Formula & Symmetry & Method & Mean distance from the Cl site to its first shell of neighbours [Å] \\
\hline
GaCl$_{2}$ & Cm & r2SCAN+rVV10 & 2.185 \\
C$_{6}$H$_{4}$ClNO & P2$_{1}$ & r2SCAN+D3(BJ) & 1.732 \\
C$_{5}$H$_{4}$Cl$_{2}$OS$_{2}$ & C2/c & r2SCAN+D3(BJ) & 1.821 \\
OsS$_{2}$Cl$_{12}$ & C2/m & rVV10 & 2.222 \\
CH$_{3}$Cl & P2$_{1}$/c & rVV10 & 1.814 \\